When one N atom on free-standing monolayer h-BN with a four-atom hole (one N and its three neighbours) whose 6 rim atoms are replaced by O (where it lands) is calculated with rev-vdW-DF2 on r2SCAN+rVV10 geometries, the total m$_{spin}$ is 3 Bohr magnetons.
When an added molybdenum atom in amorphous SiOₓ at x = 1.75 (charge +2, mean over cells' lowest sites) is calculated with DFT (r2SCAN) (remark: the glass is a bond-switching model), the N↑ − N↓ is 4 Bohr magnetons.
We ran hybrid DFT (HSE06) on a normal near-interfacial Ge-Ge bond in a nitrided-GeO$_2$-on-Ge structure ((001) orientation) (0.1 Å into the amorphous GeO2 from interface 2, at a site bonded to 3 Ge + 1 O) (remark: one site in one model) and found that its net magnetic moment (spin only) in charge state -2 is 0.00 Bohr magnetons and its shortest distance across the site, Ge-Ge (charge state -2) is 2.49 Å.
When Zn_Hf near the a-HfO$_2$/a-InGaZn$_4$O$_7$ interface (1.1 Å into the amorphous HfO2 from interface 2, at a site bonded to 6 O) is calculated with hybrid DFT (HSE06) (remark: one site in one model), the net magnetic moment (spin only) in charge state 0 is 0.00 Bohr magnetons, the d$_{min}$ of the Zn atom (bond to O, q = 0) is 1.925 Å and the Q(Zn) from IAO analysis, charge state 0 is 1.51 e.
We ran hybrid DFT (HSE06) on interstitial oxygen near the interfaces of SiO$_2$ with the two polar faces of GaN (0.2 Å into the GaN from interface 1, the Ga face, (0001), of GaN against SiO2, bonded to 2 Ga + 1 N at charge +2, bonded to 3 Ga at charge -2) (remark: one site in one model) and found that its net magnetic moment (spin only) in charge state +1 is 1 Bohr magnetons, its d$_{min}$ of the O atom (bond to N, q = +1) is 1.353 Å, its Q(O) from IAO analysis, charge state +1 is -0.38 e and its largest atomic Hirshfeld spin population, on N, charge state +1 is 0.65 Bohr magnetons.
We ran HSE06+D3(BJ) on an interstitial H atom close to the interface of amorphous Al$_2$O$_3$ with single-layer MoS$_2$ (0.4 Å into the monolayer MoS2 from interface 2, bonded to 1 O at charge +1, bonded to 1 Al at charge -1) (remark: one site in one model; its depth differs with its charge) and found that its net magnetic moment (spin only) in charge state -1 is 0.00 Bohr magnetons, its d$_{min}$ of the H atom (bond to Al, q = -1) is 1.580 Å and its Q(H) from IAO analysis, charge state -1 is -0.26 e.
When near-interface oxygen vacancy in a-La$_2$O$_3$/a-HfO$_2$ (1.2 Å into the amorphous HfO2 from interface 2, at a site bonded to 3 Hf + 1 La) is calculated with hybrid DFT (HSE06) (remark: one site in one model), the net magnetic moment (spin only) in charge state 0 is 0.00 Bohr magnetons and the shortest Hf···Hf separation across the vacancy, charge state 0 is 3.10 Å.
When S on O's site near the interface of amorphous HfO2 on monolayer WS2 (6.0 Å into the amorphous HfO2 from interface 1, at a site bonded to 3 Hf) is calculated with HSE06+D3(BJ) (remark: one site in one model), the net magnetic moment (spin only) in charge state +1 is 1 Bohr magnetons, the d$_{min}$ of the S atom (bond to Hf, q = +1) is 2.497 Å, the Q(S) from IAO analysis, charge state +1 is -0.12 e and the largest atomic Hirshfeld spin population, on S, charge state +1 is 0.60 Bohr magnetons.
We ran hybrid DFT (HSE06) on Ag on Pd's site in free-standing monolayer PdS2 (pentagonal) (remark: such sites, shapes and spins missed their lab check) and found that its net spin magnetic moment (q = -1) is 0.0 Bohr magnetons, its nearest-neighbour Ag–S distance in charge state -1 is 2.51 Å and its Q$_B$(Ag) at q = -1 is 0.45 e.
We ran hybrid DFT (HSE06) on a Si dangling bond (backed by three Si) with N in place of the Si near the interface of Si2N2O on Si(001) (1.0 Å into the Si from interface 2) (remark: one site in one model) and found that its net magnetic moment (spin only) in charge state -1 is 1 Bohr magnetons, its d$_{min}$ of the N atom (bond to Si, q = -1) is 1.671 Å, its Q(N) from IAO analysis, charge state -1 is -1.08 e and its largest atomic Hirshfeld spin population, on Si, charge state -1 is 0.52 Bohr magnetons.
We ran hybrid DFT (HSE06) on interstitial H near the HfO$_2$/Ga-terminated GaAs(001) interface (4.4 Å into the amorphous HfO2 from interface 2, the lower cation-terminated (001) face of GaAs against HfO2, bonded to 1 O at charge +1, bonded to 2 Hf at charge -1) (remark: one site in one model) and found that its net magnetic moment (spin only) in charge state +1 is 0.00 Bohr magnetons, its d$_{min}$ of the H atom (bond to O, q = +1) is 0.967 Å and its Q(H) from IAO analysis, charge state +1 is 0.38 e.
When oxygen interstitial close to the amorphous HfO$_2$/amorphous InGa$_3$Zn$_2$O$_8$ interface (0.7 Å into the amorphous HfO2 from interface 1, bonded to 2 O at charge +2, bonded to 2 Hf + 2 Zn at charge -2) is calculated with hybrid DFT (HSE06) (remark: one site in one model), the net magnetic moment (spin only) in charge state -1 is 1 Bohr magnetons, the d$_{min}$ of the O atom (bond to Zn, q = -1) is 1.996 Å, the Q(O) from IAO analysis, charge state -1 is -0.73 e and the largest atomic Hirshfeld spin population, on O, charge state -1 is 0.68 Bohr magnetons.
We ran hybrid DFT (HSE06) on substitutional Se at one S site next to a vacant S site in the same S plane of freestanding single-layer 2H-WS$_2$ (remark: such sites, shapes and spins missed their lab check) and found that its net spin magnetic moment (q = 0) is 0.0 Bohr magnetons, its nearest-neighbour Se–W distance in charge state 0 is 2.51 Å, its Q$_B$(Se) at q = 0 is -0.54 e, its net spin magnetic moment (q = -1) is 1 Bohr magnetons, its nearest-neighbour Se–W distance in charge state -1 is 2.52 Å and its Q$_B$(Se) at q = -1 is -0.57 e.
We ran hybrid DFT (HSE06) on an O vacancy with added H and F near the a-HfO$_2$/a-SiO$_2$ interface (0.3 Å into the amorphous HfO2 from interface 1) (remark: one site in one model) and found that its net magnetic moment (spin only) in charge state -2 is 0.00 Bohr magnetons.
When an As vacancy close to the interface between Al$_2$O$_3$ and the As-terminated GaAs(001) surface (9.4 Å into the GaAs from interface 1, the upper As-terminated (001) face of GaAs against Al2O3, at a site bonded to 4 Ga) is calculated with hybrid DFT (HSE06) (remark: one site in one model; the defect moves or rebonds away from this site), the net magnetic moment (spin only) in charge state -3 is 0.00 Bohr magnetons and the shortest Ga···Ga separation across the vacancy, charge state -3 is 2.41 Å.
When a Si vacancy with added 3 H near the interface of HfO2/SiO2 on Si(001) (3.0 Å into the Si from interface 1, the upper (001) face of Si against SiO2) is calculated with hybrid DFT (HSE06) (remark: one site in one model), the net magnetic moment (spin only) in charge state -1 is 0.00 Bohr magnetons.
We ran HSE06+D3(BJ) on an O vacancy near the interface of amorphous HfO2 on monolayer WSe2 (6.3 Å into the amorphous HfO2 from interface 1, at a site bonded to 3 Hf) (remark: one site in one model) and found that its net magnetic moment (spin only) in charge state 0 is 0.00 Bohr magnetons and its shortest Hf···Hf separation across the vacancy, charge state 0 is 3.17 Å.
When an Al vacancy near the pseudomorphic Al$_{0.5}$Ga$_{0.5}$N/GaN(0001) interface (6.0 Å into the Al0.5Ga0.5N from interface 2, the N face, (000-1), of GaN against Al0.5Ga0.5N, at a site bonded to 4 N) is calculated with hybrid DFT (HSE06) (remark: one site in one model; a broken-symmetry spin state), the net magnetic moment (spin only) in charge state +1 is 0.00 Bohr magnetons, the shortest N···N separation across the vacancy, charge state +1 is 3.54 Å and the largest atomic Hirshfeld spin population, on N, charge state +1 is 0.76 Bohr magnetons.
We ran hybrid DFT (HSE06) on Cl on N's site beside Cl on N's site in free-standing monolayer h-BN (remark: such sites, shapes and spins missed their lab check) and found that its net spin magnetic moment (q = +2) is 0.0 Bohr magnetons, its net spin magnetic moment (q = +1) is 1 Bohr magnetons, its net spin magnetic moment (q = 0) is 0.0 Bohr magnetons, its net spin magnetic moment (q = -1) is 1 Bohr magnetons and its net spin magnetic moment (q = -2) is 0.0 Bohr magnetons.
We ran DFT (r2SCAN) on an interstitial Ge solute atom in amorphous Si:H with c_H = 10 at.% (charge +2, mean over cells' lowest sites) (remark: a learned potential made the glass; charge or spin leaves the guest in some cells) and found that its N↑ − N↓ is 0.0 Bohr magnetons.
We ran r2SCAN+rVV10 on one Se atom on a free-standing h-BN sheet, one layer thick, with a 21.8° tilt boundary of pentagonal and heptagonal rings containing B–B bonds (the relaxed defect's two sides differ, and one is called the upper, at the transition state for passing through) (remark: bonds of the sheet break open) and found that its total m$_{spin}$ is 0.00 Bohr magnetons.
When one He atom on free-standing graphene with a 16-atom hole (four rings, fused as in pyrene) whose 10 rim atoms each carry one F (in its physisorption well) is calculated with r2SCAN+rVV10 (remark: the spin state depends on the k-mesh), the total m$_{spin}$ is 0.12 Bohr magnetons.
We ran hybrid DFT (HSE06) on interstitial C near the interface of SiO2 on 4H-SiC(1-100) (2.4 Å into the 4H-SiC from interface 1, bonded to 1 C + 2 Si at charge +2, bonded to 1 C + 3 Si at charge -2) (remark: one site in one model; its depth differs with its charge) and found that its net magnetic moment (spin only) in charge state -2 is 0.00 Bohr magnetons, its shortest bond length of the C atom, to C, charge state -2 is 1.478 Å and its Q(C) from IAO analysis, charge state -2 is -0.88 e.
When an As dangling bond (backed by one As, one Ga and one In) with added Cl near the interface of Al$_2$O$_3$ on As-terminated In$_{0.5}$Ga$_{0.5}$As(001) (1.3 Å into the In0.5Ga0.5As from interface 2, the lower As-terminated (001) face of In0.5Ga0.5As against Al2O3) is calculated with hybrid DFT (HSE06) (remark: one site in one model; the passivant doesn't stay bonded at the defect; the defect moves or rebonds away from this site), the net magnetic moment (spin only) in charge state -1 is 1 Bohr magnetons, the d$_{min}$ of the Cl atom (bond to Al, q = -1) is 2.323 Å, the Q(Cl) from IAO analysis, charge state -1 is -0.30 e and the largest atomic Hirshfeld spin population, on As, charge state -1 is 0.63 Bohr magnetons.